Crystal, Space group, Method, Remark, Energy of mixing from Sb4Se3Te3 and Sb4Se3S3 in the P-1 structure [meV/atom]
Sb4Se3Te2S, Cm, hybrid DFT (HSE06), doubtful: it includes the strain energy of another functional's geometry, 12.25